DFT results

r²SCAN run on SiGe3 [P3m1] finished: mean atomic volume = 22 Å³/atom
GGA-PBE run on TiHfGeSi3 [C2] finished: mean atomic volume = 16 Å³/atom